First-principles data

- AlGa4La5 [P4/mmm]: PBEsol bulk elastic modulus 58 GPa
- CoFe2Si [I4/mmm]: PBEsol bulk elastic modulus 249 GPa
- cadmium metastannate [R3c]: SevenNet-0 (machine-learned potential) bulk elastic modulus 148 GPa [experiment: CdSnO3 (phase not stated): bulk modulus = 185 GPa]
- SnZn2Sb2 [I4cm]: PET-MAD-S 1.6 (machine-learned potential) bulk elastic modulus 51 GPa
- Ga2Pd2YBa [P-3m1]: PET-MAD-S 1.6 (machine-learned potential) bulk elastic modulus 63 GPa
- AgAu5Sc6 [Cmmm]: PBEsol bulk elastic modulus 111 GPa
- SnAu2SrS4 [I222]: PET-MAD-S 1.6 (machine-learned potential) bulk elastic modulus 28 GPa
- Zn6Te5Se [I222]: SevenNet-l3i5 (machine-learned potential) bulk elastic modulus 52 GPa
- LaY2Fe9 [R-3m]: MACE-MPA-0 (machine-learned potential) bulk elastic modulus 108 GPa
- Zn2AgCu3Sr4 [Cm]: MACE-MPA-0 (machine-learned potential) bulk elastic modulus 30 GPa
- YScRhPt [P4mm]: PET-OMAD-S (machine-learned potential) bulk elastic modulus 124 GPa
- ZrSHCl [R3m]: PET-OMat-S+D3(BJ) (machine-learned potential) bulk elastic modulus 51 GPa
- NaRb2As [P63/mmc]: PBEsol bulk elastic modulus 15 GPa
- In8Au3Ag [P422]: SG4 bulk elastic modulus 78 GPa
- Rh2IrVY2 [C2/m]: PET-OMAD-S (machine-learned potential) bulk elastic modulus 155 GPa
- Ga5Hf2 [P4/mbm]: MACE-MPA-0 (machine-learned potential) bulk elastic modulus 75 GPa
- Al3InP2As2 [Cm]: r²SCAN bulk elastic modulus 78 GPa
- W3Nb4C3N4 [P3m1]: HSE06 bulk elastic modulus 368 GPa
- Ti2CeO6 [P-31m]: MACE-MPA-0 (machine-learned potential) bulk elastic modulus 155 GPa
- InKIBr2 [P1]: PET-OMAD-S+D3(BJ) (machine-learned potential) bulk elastic modulus 18 GPa
- AgNiSr3 [C2/m]: PBEsol bulk elastic modulus 16 GPa
- PdRuYLa [F-43m]: MACE-MPA-0 (machine-learned potential) bulk elastic modulus 83 GPa
- Be6NiZn [R-3m]: PBEsol bulk elastic modulus 140 GPa
- AuCo2Zr2 [P4/mbm]: PBEsol bulk elastic modulus 171 GPa
- GaAl3Sb2As2 [Cmm2]: r²SCAN bulk elastic modulus 64 GPa
- CoMgAs [Pnma]: PBEsol bulk elastic modulus 122 GPa
- InAlScYN4 [Cm]: PBEsol bulk elastic modulus 191 GPa
- SnHgK2Te4 [I-42m]: r²SCAN bulk elastic modulus 18 GPa
- Pd3Se [I-4]: PET-OMAD-S (machine-learned potential) bulk elastic modulus 152 GPa
- Pb3SnBa2Te6 [Cm]: PET-MAD-S 1.6 (machine-learned potential) bulk elastic modulus 37 GPa
- In2TeS [R3m]: rVV10 bulk elastic modulus 27 GPa
- Ni3HfGe2 [P63/mmc]: PBEsol bulk elastic modulus 185 GPa